Simulation summary

At the HSE level, Sc substituting for Pt in PtCu3 [Pm-3m] (1 in 8) shows an electronic density of states near the Fermi level (within about 0.4 eV) of 0.244 states/eV per atom.
At the r²SCAN level, Sc₅YS₆ [C2/m] shows a formation energy per atom of -2.2 eV per atom.
At the BLYP level, the (110) facet of HfTiCN [P4/mmm] (6.6 Å thin film) shows a WF of 2.6 eV.
According to BEEF-vdW, neutral interstitial lithium in VB₂F₈ [C2/m] (supercell size: 33 atoms, reference: pure elements) (remark: doubtful: it includes the strain energy of another functional's geometry) has a defect formation energy of -0.8 eV.
According to HSE, Sb substituting for Se in Zn4S3Se [P63mc] (1 in 6) has a calculated widest gap in the density of states around EF of 1.499 eV and a calculated energy gap between occupied and unoccupied states of 0.000 eV.
According to HSEsol, the (111) facet of BiCs₂F₆ [Fm3̄m] (16.1 Å thin film) has a WF of 5.9 eV.
At the HSE level, a (0001) thin film of Ni₂Fe₇ (t_film ≈ 7 Å, surface ∥ parent {111}_cubic, outermost Fe → Mn) shows a magnetic moment of 2.8 Bohr magnetons per atom.
According to BLYP, Sr2Au6AgZn [C2/m] has an electronic density of states near the Fermi level (within about 0.4 eV) of 0.352 states/eV per atom.
At the HSE level, the neutral phosphorus vacancy in Ca₃Sr₃As₄P₂ [P6̄2m] (periodic cell with 36 atoms) shows a calculated widest gap in the density of states around EF of 0.397 eV, a calculated energy gap between occupied and unoccupied states of 0.397 eV, a total spin moment ms of the cell of 1 μB and a largest local magnetic moment (spin contribution) of 0.056 μB.
At the r²SCAN level, the neutral arsenic vacancy (site 1 of 3) in In₇As₅Sb₂ [Immm] (periodic cell with 28 atoms) shows an electronic density of states near the Fermi level (within about 0.4 eV) of 0.390 states/eV per atom.
At the LDA level, oxygen on the carbon site (site 1 of 2) in Ti₂CN [P1̄] (1 out of 6) (remark: doubtful: it includes the strain energy of another functional's geometry) shows an energy of substitution of -4.5 eV.
At the vdW-DF-cx level, In₃Pd₂Mg₂ [C2/m] shows an electronic density of states near the Fermi level (within about 0.2 eV) of 0.282 states/eV per atom.
At the BEEF-vdW level, a neutral manganese-on-platinum antisite (5-fold site) in Sn₄Pt₃MnBa₂ [P4̄m2] (periodic cell with 30 atoms) shows an electronic density of states near the Fermi level (within about 0.4 eV) of 0.568 states/eV per atom, a spin polarization ratio near the Fermi energy of -6.73 %, a total spin moment ms of the cell of 14.64 μB and a largest local magnetic moment (spin contribution) of 3.708 μB.
At the r²SCAN level, sulfur on the carbon site in Sc₃CP [Cmcm] (1 out of 6) shows an energy of substitution of -2.5 eV.
At the r2SCAN+SOC level, the (010) facet of NbTa₂Sc₃C₆ [C2/m] (14.3 Å thin film) shows an electronic density of states near the Fermi level (within about 0.2 eV) of 0.219 states/eV per atom.
According to r²SCAN, Nb3AsTe3 [P63/m] has an electronic density of states near the Fermi level (within about 0.4 eV) of 0.412 states/eV per atom.